We ran ωB97M-V//r2SCAN+rVV10 on HCl adsorbed on fluorinated wurtzite ZnO(0001), with 5.6 bridging F per nm² (coverage 0.92 per nm², reacted: split into Cl (on Zn) and H (on O), 1 Cl-H bond opened) (remark: not checked against measurements; the slab has an unscreened polarization field) and found that its reactive adsorption energy from the gas (negative if exothermic) is -1.44 eV.

We ran optB88-vdW//rev-vdW-DF2 on Al(EtCp)Cl2 adsorbed on Al-terminated RuAl(100) (remark: the same calculation in rev-vdW-DF2 missed its lab check on binding energies) and found that its adsorption Gibbs free energy ΔG_ads(T, p) at T = 200 °C and p = 10 Pa, harmonic approximation is -1.20 eV, its adsorption Gibbs free energy ΔG_ads(T, p) at T = 300 °C and p = 10 Pa, harmonic approximation is -0.89 eV and its adsorption Gibbs free energy ΔG_ads(T, p) at T = 400 °C and p = 10 Pa, harmonic approximation is -0.59 eV.